Computed values

Al3P2As (Imm2), +1.5% biaxial strain in the (100) plane; B1WC; calculated band gap 2.08 eV
Sn2ZnO3 (P21/m); r²SCAN; effective mass of electrons 0.66 m₀
Ca₂Ti₂SnSiO₁₀ (C2); DSH; calculated min. direct gap 5.861 eV
CaSnS₂ (P2₁/m), on the lattice of SrSnS2; WC; calculated band gap 0.68 eV
Zr2AgIn (Cmmm), on the lattice of Zr2ZnIn; revTPSS; average DOS within approximately ±0.2 eV of the Fermi level 0.967 states/eV per atom; average vF 3.921 10⁵ m/s
Cs₂ZnH₄ (I4/mmm); OFR2; calculated min. direct gap 2.071 eV
In2AlBAs4 (Amm2), at 4 GPa; vdW-DF3-opt1; wavenumber of the lowest-lying optical phonon at the Brillouin zone centre (negative if imaginary) 37.53 cm⁻¹
Be₆S₅O (P31m), +1.6% biaxial strain in the (0001) plane; DD-r2SCANH; calculated min. direct gap 5.683 eV
CsAgHfF6 (P312), +4.5% shear strain between [1-100] and [11-20]; HSE06; wavenumber of the lowest-lying optical phonon at the Brillouin zone centre (negative if imaginary) 33.87 cm⁻¹
eta-Hf₃N₂; PET-OMat-S (machine-learned potential); volume per atom 14.0 Å^3/atom
δ-TaNO, -1.5% biaxial strain in the (001) plane; HSE06; calculated band gap 2.73 eV [measured: unstrained TaNO (P21/c): band gap = 2.4 eV]
PbSiN₂ (I-42d), on the lattice of CaSiN2; GGA-PBEsol (remark: without LO-TO splitting); top zone-centre optical mode 1057 cm⁻¹